DFT results

compound, system, method, remark, ionic contribution to the polarization based on formal charges [μC cm⁻²]
CaTiO₃ perovskite containing 1 titanium vacancy and 2 oxygen vacancies per 8 formula units, "most stable configuration found, fully relaxed, P1 symmetry, pseudocubic a ≤ b ≤ c", r2SCAN+rVV10, "not checked against measurements; the cell is polar, so this may be a frozen ferroelectric's response; includes local shifts around the defects", 12.4
BaTiO₃ perovskite, "(110) film, 0% epitaxial strain, R3m structure, pseudocubic cell with a ≤ b", LDA, "not checked against measurements; the cell is polar, so this may be a frozen ferroelectric's response", 17.7
perovskite BaTiO3, "(110) film clamped to the lattice of SrRuO3, space group Amm2, pseudocubic axes a ≤ b", PBEsol, "not checked against measurements; the cell is polar, so this may be a frozen ferroelectric's response", 20.4
perovskite-type SrTiO₃ in which tantalum replaces 1 of the titanium atoms and nitrogen replaces 1 of the oxygen atoms in 4 formula units, "most stable configuration found, fully relaxed, P4 symmetry, pseudocubic a ≤ b ≤ c", LDA, "not checked against measurements; the cell is polar, so this may be a frozen ferroelectric's response; omits the quantum motion that keeps real SrTiO3 non-polar; includes local shifts around the defects", 6.4
"TiO₂:Nd,F (rutile, 1 Nd_Ti + 1 F_O in 8 f.u.)", "minimum-energy configuration among those examined, no residual stress, sp. gr. P1, rutile parent-cell axes (a ≤ b)", r2SCAN+rVV10, "not checked against measurements; the rutile cell is partly reconstructed; the cell is polar, so this may be a frozen ferroelectric's response; undoped rutile TiO2 comes out much too soft; includes local shifts around the defects", 5.9
rutile-structured TiO₂ with 2 gallium substituted for titanium and 1 missing oxygen atom per 8 formula units, "(110) film with in-plane lattice fixed to IrO₂, most favorable arrangement found, P1 symmetry, a ≤ b in the ideal rutile frame", PBEsol, "not checked against measurements; for one orientation of the dopants; the cell is polar, so this may be a frozen ferroelectric's response; undoped rutile TiO2 comes out much too soft; includes local shifts around the defects", 19.6
perovskite BaTiO3 with 6 Ca for Ba in 8 formula units, "one quasi-random cell, stress-free, space group P42mc, pseudocubic axes a ≤ b ≤ c", PBEsol, "not checked against measurements; the perovskite cell's tilts and polarity may come from its cation order; the cell is polar, so this may be a frozen ferroelectric's response; includes local shifts around the defects", 31.5
CaTiO₃ in the perovskite structure with 1 H_i and 1 Ti-site Al per 8 f.u., "most stable configuration found, fully relaxed, P1 symmetry, pseudocubic a ≤ b ≤ c", PBEsol, "not checked against measurements; the cell is polar, so this may be a frozen ferroelectric's response; includes local shifts around the defects", 6.3
perovskite CaTiO3, "(001) film at -2% biaxial strain, space group Pm, pseudocubic axes a ≤ b", r2SCAN+rVV10, "not checked against measurements; the cell is polar, so this may be a frozen ferroelectric's response", 13.7
rutile-structured TiO₂ with 1 lead substituted for titanium and 1 missing oxygen atom per 12 formula units, "lowest-energy configuration found, zero stress, space group Pm, axes of the ideal rutile cell with a ≤ b", PBEsol, "not checked against measurements; the rutile cell is partly reconstructed; the rutile cell can't hold a distortion that may lower it; the cell is polar, so this may be a frozen ferroelectric's response; undoped rutile TiO2 comes out much too soft; includes local shifts around the defects", 16.0
perovskite-phase SrTiO₃ with 2 indium substituted for titanium and 1 oxygen vacancy for every 8 formula units, "most stable configuration found, fully relaxed, P1 symmetry, pseudocubic a ≤ b ≤ c", r2SCAN+rVV10, "not checked against measurements; the cell is polar, so this may be a frozen ferroelectric's response; omits the quantum motion that keeps real SrTiO3 non-polar; includes local shifts around the defects", 10.4
Ca-alloyed SrTiO₃ perovskite with 4 Ca on the Sr sublattice per 8 formula units, "one quasi-random cell, (001) film at -2% biaxial strain, space group P42mc, pseudocubic axes a ≤ b", r2SCAN+rVV10, "not checked against measurements; the perovskite cell's tilts and polarity may come from its cation order; for one orientation of the dopants; the cell is polar, so this may be a frozen ferroelectric's response; omits the quantum motion that keeps real SrTiO3 non-polar; includes local shifts around the defects", 38.2
rutile TiO2 with 1 Al for Ti and 1 F for O in 8 formula units, "lowest arrangement found, (110) film clamped to the lattice of RuO2, space group Cm, the ideal rutile cell's axes a ≤ b", r2SCAN+rVV10, "not checked against measurements; the cell is polar, so this may be a frozen ferroelectric's response; undoped rutile TiO2 comes out much too soft; includes local shifts around the defects", 24.4
rutile TiO2 with 1 Al for Ti and 1 Cl for O in 16 formula units, "lowest arrangement found, stress-free, space group Cm, the ideal rutile cell's axes a ≤ b", LDA, "not checked against measurements; the rutile cell can't hold a distortion that may lower it; the cell is polar, so this may be a frozen ferroelectric's response; undoped rutile TiO2 comes out much too soft; includes local shifts around the defects", 5.2
PbTiO₃ perovskite, "(001) film, -1% biaxial epitaxial strain, Cm phase, apc ≤ bpc", PBEsol, "not checked against measurements; functionals give different space groups; the cell is polar, so this may be a frozen ferroelectric's response", 44.5
rutile-phase TiO₂ containing 2 Sc and 1 W in place of Ti atoms per 8 formula units, "lowest-energy configuration found, zero stress, space group Imm2, ideal rutile axes a ≤ b", LDA, "not checked against measurements; the cell is polar, so this may be a frozen ferroelectric's response; undoped rutile TiO2 comes out much too soft; includes local shifts around the defects", 2.7